Simulation summary

At the learned potential, on a structure that it relaxed and DFT didn't level, a (110) slab of tetragonal Hf2CN (P4/mmm) shows a ΔE_H* (MLFF energy and relaxation, not DFT-relaxed) of 0.24 eV.

According to DFT (r2SCAN), tetragonal Rh5AuAl4 (P4/mmm) has a net magnetic moment μ of 0.00 μ_B/atom.